DFT results

bare molybdenum(110), MoO2Cl2 adsorbed on a full inhibitor layer of butyl(dimethylamino)dimethylsilane (bound by SiMe2(nBu)(NMe2) → SiC8H20N* + ½ H2; 2.0 per nm²), less one molecule per cell,, in-plane cell area 1.54 nm² by r2SCAN+rVV10 (remark: not checked against measurements) => energy of molecular adsorption, with negative values meaning bound -5.10 eV
decomposition of adsorbed Al(acac)Cl2 to adsorbed AlCl2 and an adsorbed acetylacetonate ligand on the Al/Ni-terminated (110) surface of NiAl, acac: acetylacetonate by RPBE//rev-vdW-DF2 (remark: this method puts whole depositions too far uphill) => ΔEr (each adsorbed species calculated separately) 0.41 eV
(2×1)-reconstructed Si(001) slab with the remaining surface sites capped by H atoms, reaction SiF4(g) → SiF3* + F* (dissociative adsorption) at the two atoms of one dimer (bare Si and bare Si), A_cell = 2.36 nm² by RPBE//r2SCAN+rVV10 (remark: not checked against measurements) => reactant adsorption energy (negative if bound) 0.17 eV, ΔE from reactants at infinite separation to product -1.47 eV
supported cluster of 5 molybdenum atoms on bare β-Mo2N(001), lowest-energy flat-lying configuration by GGA-PBEsol => shortest intracluster Mo–Mo distance 2.34 Å, nearest-neighbor distance to a surface N atom 2.02 Å, overall charge state of the cluster from Bader charge analysis 0.32 e, net spin magnetisation of the cluster by Hirshfeld partitioning 0.0 Bohr magnetons, metal–support adhesion energy of the whole cluster, with the free cluster held in its adsorbed shape (positive if bound) 16.22 eV